Computed values

- GaZnIr2 (P4/mmm): r2SCAN (remark: metallic, and in good metals electrons carry most of the heat) electronic thermal conductivity by Wiedemann Franz at 300 K 240 W/(m K), bulk over shear modulus 2.23, longitudinal sound speed 4.95 km/s, transverse sound speed 2.62 km/s, mean sound speed 2.93 km/s, Debye temperature 365 K, minimum lattice thermal conductivity 0.99 W/(m K)